With HSE06, we obtain for Ca on Hf's site next to Lu on Hf's site in monoclinic HfO2 (space group P21/c) a binding energy (positive if they attract) (Ca_Hf(-2) + Lu_Hf(-1) → Ca_Hf–Lu_Hf(-3)) of -0.38 eV.